Computed values

Formula & Case & Method & Remark & Result \\
\hline
gaseous Fe(CO)3(PH3)⁺ & doublet, cation of: tricarbonyl(phosphine)iron & ωB97X-D3(BJ) & a ground state's spin is unsure & min. Fe-C distance (centre to ligand) 1.864 Å; largest Fe–C separation between centre and ligand 1.876 Å; interatomic distance d(Fe-P) 2.297 Å; smallest C–Fe–C bond angle 91 degrees; maximum bond angle θ(C-Fe-C) 178 degrees; minimum C-Fe-P angle 89 degrees \\
gaseous Fe(CO)3⁺ & quartet, cation of: tricarbonyliron & ωB97X-D3(BJ) & - & min. Fe-C distance (centre to ligand) 1.992 Å; largest Fe–C separation between centre and ligand 2.092 Å; smallest C–Fe–C bond angle 96 degrees; maximum bond angle θ(C-Fe-C) 157 degrees \\
gaseous FeCpEt(CO)2 & - & PBE0-D3(BJ) & - & shortest centre–ligand Fe–C bond length 1.738 Å; maximum Fe-C distance between the central atom and its ligands 2.101 Å; IAO atomic charge at the Fe centre 0.70 e; q(Fe) of the central atom from Bader analysis 0.81 e \\
gaseous Fe(CO)4(PH3)⁻ & doublet, in loosely held pieces, anion of: tetracarbonyl(phosphine)iron & ωB97X-D3(BJ) & - & shortest Fe–C distance 1.774 Å; interatomic distance d(Fe-P) 4.407 Å \\
gaseous FeCp(CO)2⁺ & triplet, cation of: dicarbonyl(cyclopentadienyl)iron & ωB97X-D3(BJ) & - & min. Fe-C distance (centre to ligand) 1.915 Å; largest Fe–C separation between centre and ligand 2.192 Å; C–Fe–C valence angle 104 degrees; θ(C-Fe-Cp) 128 degrees \\
gaseous Fe(CO)4(N2) & - & PBE0-D3(BJ) & - & shortest centre–ligand Fe–C bond length 1.770 Å; maximum Fe-C distance between the central atom and its ligands 1.797 Å; d(Fe-N), centre to ligand 1.877 Å; IAO atomic charge at the Fe centre 0.53 e; q(Fe) of the central atom from Bader analysis 0.78 e \\
gaseous Fe(CO)4(OH2) & - & PBE0-D3(BJ) & - & shortest centre–ligand Fe–C bond length 1.748 Å; maximum Fe-C distance between the central atom and its ligands 1.796 Å; d(Fe-O), centre to ligand 2.102 Å; IAO atomic charge at the Fe centre 0.56 e; q(Fe) of the central atom from Bader analysis 0.79 e \\
gaseous FeCpMe(CO)2 & - & PBE0-D3(BJ) & - & shortest centre–ligand Fe–C bond length 1.739 Å; maximum Fe-C distance between the central atom and its ligands 2.100 Å; IAO atomic charge at the Fe centre 0.70 e; q(Fe) of the central atom from Bader analysis 0.81 e \\
gaseous Fe(CO)4(NMe3) & - & PBE0-D3(BJ) & - & shortest centre–ligand Fe–C bond length 1.756 Å; maximum Fe-C distance between the central atom and its ligands 1.782 Å; d(Fe-N), centre to ligand 2.119 Å; IAO atomic charge at the Fe centre 0.55 e; q(Fe) of the central atom from Bader analysis 0.77 e \\
gaseous Fe(CO)4(CNMe)⁻ & doublet, in loosely held pieces, anion of: tetracarbonyl(methyl isocyanide)iron & ωB97X-D3(BJ) & - & shortest Fe–C distance 1.770 Å \\
gaseous FeCpH(CO)2 & name: dicarbonyl(cyclopentadienyl)hydridoiron & ωB97X-D3(BJ) & - & min. Fe-C distance (centre to ligand) 1.764 Å; largest Fe–C separation between centre and ligand 2.100 Å; Fe–H interatomic distance (central atom to ligand) 1.485 Å; C–Fe–C valence angle 95 degrees; θ(C-Fe-Cp) 129 degrees; minimum C-Fe-H angle 83 degrees \\
gaseous Fe(C6H6)(cod) & cod: 1,5-cyclooctadiene & PBE0-D3(BJ) & - & shortest centre–ligand Fe–C bond length 2.037 Å; maximum Fe-C distance between the central atom and its ligands 2.092 Å; IAO atomic charge at the Fe centre 0.71 e; q(Fe) of the central atom from Bader analysis 0.72 e \\
gaseous Fe(C6H6)(C4H6) & C4H6: butadiene & PBE0-D3(BJ) & - & shortest centre–ligand Fe–C bond length 1.989 Å; maximum Fe-C distance between the central atom and its ligands 2.081 Å; IAO atomic charge at the Fe centre 0.75 e; q(Fe) of the central atom from Bader analysis 0.76 e \\
gaseous Fe(dmbd)(CO)2⁻ & doublet, anion of: dicarbonyl(2,3-dimethylbutadiene)iron & ωB97X-D3(BJ) & - & min. Fe-C distance (centre to ligand) 1.748 Å; largest Fe–C separation between centre and ligand 2.115 Å; C–Fe–C valence angle 98 degrees; smallest C-Fe-dmbd angle 123 degrees; largest C-Fe-dmbd angle 139 degrees \\
gaseous Fe(C4H6)(CO)2 & name: (butadiene)dicarbonyliron & ωB97X-D3(BJ) & a ground state's spin is unsure & min. Fe-C distance (centre to ligand) 1.836 Å; largest Fe–C separation between centre and ligand 2.129 Å; C–Fe–C valence angle 115 degrees; smallest C-Fe-C4H6 angle 114 degrees; largest C-Fe-C4H6 angle 131 degrees \\
gaseous Fe(CO)3(OH2) & name: aquatricarbonyliron & ωB97X-D3(BJ) & - & min. Fe-C distance (centre to ligand) 1.834 Å; largest Fe–C separation between centre and ligand 1.840 Å; Fe–O interatomic distance (central atom to ligand) 2.122 Å; C–Fe–C valence angle 98 degrees; minimum C-Fe-O angle 116 degrees; ∠(C–Fe–O)_max 124 degrees \\